Calculated properties

We ran rev-vdW-DF2//r2SCAN+rVV10 on the reaction Hf(NMe2)4 → Hf(NMe2)3* + NMe2* (Hf(NMe2)4 = tetrakis(dimethylamido)hafnium) at a full inhibitor layer of bis(dimethylamino)dimethylsilane (bound by SiMe2(NMe2)2 → SiC6H17N2* + ½ H2; 2.0 per nm²) on bare (110) face of molybdenum (1.54 nm² supercell) (remark: not checked against measurements; from a constrained structure, not a true saddle; the inhibitors move aside, over an unknown barrier) and found that its saddle-point energy relative to the isolated reactants is 3.47 eV, its activation energy from the adsorbed state is 4.03 eV and its increase in TS energy caused by the inhibitor, relative to the uninhibited surface, each at its best site is 6.21 eV.
When the reaction O-H* + HfCl4 → O-HfCl3* + HCl at a full inhibitor layer of butanethiol (bound by BuSH + OH* → C4H9S* + H2O; 4.1 per nm²), less one molecule per cell, on amorphous MoO3 with 4.1 OH per nm² (a model of molybdenum's native oxide) (1.46 nm² cell) is calculated with HSE06-D3(BJ)//r2SCAN+rVV10 (remark: not checked against measurements; from a constrained structure, not a true saddle; one patch of a glass that a learned potential made; the products lie above the transition state), the saddle-point energy relative to the isolated reactants is -0.71 eV and the increase in TS energy caused by the inhibitor, relative to the uninhibited surface, each at its best site is -0.20 eV.
We ran rev-vdW-DF2//r2SCAN+rVV10 on the reaction O-H* + Ru(tmm)(CO)3 → O-Ru(CO)3(tmm·H)* (Ru(tmm)(CO)3 = tricarbonyl(trimethylenemethane)ruthenium) at a full inhibitor layer of (dimethylamino)dimethyl(octyl)silane (bound by SiMe2(nOct)(NMe2) + H* → SiC10H23* + C2H7N; 0.7 per nm²) on methylated amorphous SiO2 (a model of SiOCH), with 2.8 Si-CH3 and 1.4 OH per nm² (1.45 nm² cell) (remark: not checked against measurements; one patch of a glass that a learned potential made; the slab may have a lower form) and found that its saddle-point energy relative to the isolated reactants is 2.18 eV, its activation energy from the adsorbed state is 2.68 eV, its increase in TS energy caused by the inhibitor, relative to the uninhibited surface, each at its best site is 1.71 eV and its reaction energy to the adsorbed products, relative to the separated reactants is 1.42 eV.
We ran r2SCAN+rVV10 on the reaction RuCpEt(CO)2 → Ru(C5H5)Et(CO)* + CO* (RuCpEt(CO)2 = dicarbonyl(cyclopentadienyl)(ethyl)ruthenium) at a full inhibitor layer of bis(dimethylamino)dimethylsilane (bound by SiMe2(NMe2)2 → SiC6H17N2* + ½ H2; 1.9 per nm²) on bare Ru(0001) (1.57 nm² cell) (remark: not checked against measurements; an unconfirmed saddle; the inhibitors move aside, over an unknown barrier) and found that its saddle-point energy relative to the isolated reactants is 0.53 eV, its activation energy from the adsorbed state is 1.18 eV and its increase in TS energy caused by the inhibitor, relative to the uninhibited surface, each at its best site is 3.69 eV.
When the reaction Si-O + HBr → Si-Br + H-O of one molecule with one Si-O bond in Si2N2O with an amorphous structure (attack on Si bonded to 2 O and 2 N, cleaving one 1.62 Å bond to O that bridges 2 Si at 120°, site chosen for low TS energy) is calculated with PBE0-D3(BJ) on r2SCAN+rVV10 geometries (remark: barely checked against measurements; a learned potential made the glass; probably about 0.2 eV too low, to judge by coupled cluster on molecules; the attacked bond doesn't fully break; a higher saddle may lie on the way), the reaction barrier measured from the free molecule and the empty glass is 0.60 eV and the barrier to reaction from the molecule's energetically most favourable state beside the bond is 0.37 eV.
We ran r2SCAN+rVV10 on the reaction O-H* + Ru(tmm)(CO)3 → O-Ru(CO)3(tmm·H)* (Ru(tmm)(CO)3 = tricarbonyl(trimethylenemethane)ruthenium) at a full inhibitor layer of (dimethylamino)trimethylsilane (bound by SiMe3(NMe2) + H* → SiC3H9* + C2H7N; 2.7 per nm²), less one molecule per cell, on a-Al2O3 (7.2 OH/nm²) (1.11 nm² supercell) (remark: not checked against measurements; one patch of a glass that a learned potential made; the slab has a lower form) and found that its saddle-point energy relative to the isolated reactants is 0.53 eV, its activation energy from the adsorbed state is 1.27 eV, its increase in TS energy caused by the inhibitor, relative to the uninhibited surface, each at its best site is 0.06 eV and its reaction energy to the adsorbed products, relative to the separated reactants is -0.51 eV.
We ran r2SCAN+rVV10 on the reaction O-H* + HfCp(NMe2)3 → O-Hf(C5H5)(NMe2)2* + HNMe2 (HfCp(NMe2)3 = (cyclopentadienyl)tris(dimethylamido)hafnium) at a full inhibitor layer of hexafluoroacetylacetone (enol) (bound by Hhfac + OH* → C5HO2F6* + H2O; 2.5 per nm²) on a-HfO2 (6.7 OH/nm²) (1.19 nm² supercell) (remark: not checked against measurements; from a constrained structure, not a true saddle; one patch of a glass that a learned potential made) and found that its saddle-point energy relative to the isolated reactants is 3.71 eV, its activation energy from the adsorbed state is 4.46 eV and its increase in TS energy caused by the inhibitor, relative to the uninhibited surface, each at its best site is 5.44 eV.
We ran HSE06-D3(BJ)//r2SCAN+rVV10 on the reaction Mo(CO)6 → MoC6O6(NH2)* (in which the surface's Si-N bond parts, with what it took from the surface in brackets) at a full inhibitor layer of acetylacetone (enol) (bound by Hacac + NH2* → C5H7O2* + NH3; 3.4 per nm²) on a-Si3N4 slab terminated by NH2 (4.3 nm⁻²) and NH (4.3 nm⁻²) (1.16 nm² supercell) (remark: not checked against measurements; from a constrained structure, not a true saddle; its edge-sharing tetrahedra may be unusually reactive; one patch of a glass that a learned potential made; the slab has a lower form) and found that its saddle-point energy relative to the isolated reactants is 3.97 eV, its activation energy from the adsorbed state is 4.47 eV and its increase in TS energy caused by the inhibitor, relative to the uninhibited surface, each at its best site is 3.09 eV.
When the reaction Si-O + HF → Si-F + H-O of one molecule with one Si-O bond in organosilicate glass (SiCOH) with CH3/Si = 1/3 (Si30C10O55H30 model) (for one representative 1.61 Å Si–O bond, attacked Si coordinated by 4 O, leaving O by 2 Si, Si–O–Si angle 132°) is calculated with rev-vdW-DF2 on r2SCAN+rVV10 geometries (remark: barely checked against measurements; the glass is a bond-switching model; probably about 0.2 eV too low, to judge by coupled cluster on molecules; the highest of 2 saddles), the reaction barrier measured from the free molecule and the empty glass is 0.95 eV and the barrier to reaction from the molecule's energetically most favourable state beside the bond is 1.34 eV.
When the reaction [C4H10O3P]* + Mo(cht)(CO)3 → [C4H10O3P]Mo(cht)(CO)2* + CO (Mo(cht)(CO)3 = tricarbonyl(cycloheptatriene)molybdenum) at a full inhibitor layer of butylphosphonic acid (bound by BuPO3H2 → PC4H10O3* + ½ H2; 5.6 per nm²) on bare TiN(100) (1.78 nm² cell) is calculated with optB88-vdW//r2SCAN+rVV10 (remark: not checked against measurements; a structure isn't fully relaxed; from a constrained structure, not a true saddle), the saddle-point energy relative to the isolated reactants is 9.03 eV and the activation energy from the adsorbed state is 9.60 eV.
When the reaction HfCp(NMe2)3 → C11H22HfN3* + H* (by C-H scission; HfCp(NMe2)3 = (cyclopentadienyl)tris(dimethylamido)hafnium) at a full inhibitor layer of acetylacetone (enol) (bound by Hacac → C5H7O2* + ½ H2; 2.7 per nm²) on bare (111) face of copper (1.48 nm² supercell) is calculated with rev-vdW-DF2//r2SCAN+rVV10 (remark: not checked against measurements; the inhibitors move aside, over an unknown barrier), the saddle-point energy relative to the isolated reactants is 0.80 eV, the activation energy from the adsorbed state is 1.42 eV and the increase in TS energy caused by the inhibitor, relative to the uninhibited surface, each at its best site is 1.15 eV.
When the reaction Si-O + HF → Si-F + H-O of one molecule with one Si-O bond in amorphous SiO2 (OH/Si = 1/6, modeled as Si36O75H6) (for one representative 1.61 Å Si–O bond, attacked Si coordinated by 4 O, leaving O by 2 Si, Si–O–Si angle 156°) is calculated with r2SCAN+rVV10 (remark: barely checked against measurements; the glass is a bond-switching model; probably about 0.2 eV too low, to judge by coupled cluster on molecules; the attacked bond doesn't fully break), the reaction barrier measured from the free molecule and the empty glass is 1.00 eV and the barrier to reaction from the molecule's energetically most favourable state beside the bond is 1.25 eV.